DFT results

vdW-DF-C09 gives D1a Ni4W (remark: doubtful: it includes the strain energy of another functional's geometry) an energy of formation of -0.14 eV/atom.
DFT (LDA) predicts that BrClLi2 in I-42d (remark: doubtful: it includes the strain energy of another functional's geometry) has an energy of formation of -1.88 eV/atom.
DFT-HSE06 gives HfS2Te2W in P-6m2 (remark: doubtful: it includes the strain energy of another functional's geometry) an energy of formation of -0.82 eV/atom.
N12 predicts that Al2Ir6Zn3Zr in Immm has an energy of formation of -0.65 eV/atom.
DFT-r2SCAN predicts that LaY3O6 in R3 has an energy of formation of -3.79 eV/atom.
DFT-HSE06 predicts that Ti2Mo in I4/mmm has an energy of formation of -0.01 eV/atom.
GAM predicts that AlSe4W in C2/m has an energy of formation of 0.09 eV/atom.
DFT-PBEsol gives O8Ru3W in Immm an energy of formation of -1.38 eV/atom.
DFT-PBEsol gives Ba2GaSn in Amm2 an energy of formation of -0.58 eV/atom.
DFT (LDA) gives MnTaZr2 in Immm an energy of formation of 0.08 eV/atom.
r²SCAN+SOC predicts that Fr2Rb4I5Br in C2/m (remark: doubtful: it includes the strain energy of another functional's geometry) has an energy of formation of -1.86 eV/atom.
optB86b-vdW gives AuIrTa in Imm2 (remark: doubtful: it includes the strain energy of another functional's geometry) an energy of formation of -0.36 eV/atom.
DFT-PBEsol predicts that CaPPt in I41md has an energy of formation of -1.16 eV/atom.
DFT-r2SCAN gives LiNa2BiCl6 in R3 an energy of formation of -1.71 eV/atom.
PET-OMat-S (machine-learned potential) predicts that Ag3Na3Sb2 in R-3m has an energy of formation of -0.27 eV/atom.
DFT (LDA) gives LaNi3ZnAl in P2/m (remark: doubtful: it includes the strain energy of another functional's geometry) an energy of formation of -0.43 eV/atom.
DFT-PBEsol gives Al4CuRh5 in P4/mmm an energy of formation of -0.88 eV/atom.
DFT-PBEsol predicts that Cs3La2ScS6 in Cm has an energy of formation of -1.83 eV/atom.
DFT-PBEsol predicts that Ni2Si in Fm-3m has an energy of formation of -0.43 eV/atom. When Ni2Si (Pnma) is measured, the formation enthalpy is -33.5 kcal/mol (298 K, listed as formation energy).
DFT-r2SCAN gives Ag2CdGeTe3Se in Cm an energy of formation of -0.24 eV/atom.
AM05 predicts that IrPt3 in Pmmm has an energy of formation of 0.06 eV/atom.
DFT (LDA) gives PbSr3Te4 in P4/mmm an energy of formation of -1.41 eV/atom.
DFT-HSE06 gives HgSn2Te5Zn2 in Imm2 an energy of formation of -0.22 eV/atom.
DFT-r2SCAN gives AlCr6GaN2 in Fm-3m an energy of formation of -0.13 eV/atom.